Calculated properties

Q: What does SevenNet-l3i5 (machine-learned potential) give for YAl2GaO6 [R3]?
A: The elastic constant C44 is 72.62 GPa, the Voigt-Reuss-Hill Poisson ratio ν_VRH is 0.300, the longitudinal sound speed in the polycrystalline material is 7.512 km s⁻¹, the aggregate shear-wave velocity VS is 4.016 km s⁻¹ and the Debye temperature derived from elastic moduli is 612.2 K.

Q: What does r²SCAN give for TaV6N7 [R-3]?
A: The DOS near EF (about ±0.4 eV) is 0.652 states/eV per atom.